DFT results

When interstitial Au in As2Se3 in C2/m is calculated with DD-RSH-CAM (remark: a lower state may be missing; spin-orbit coupling matters here, and is left out; less sure for a partly filled d or f shell; this method missed its lab check), the trap level Et − Ev (1+/1-) is 0.66 eV and the trap depth Ec − Et (1+/1-) is 0.28 eV.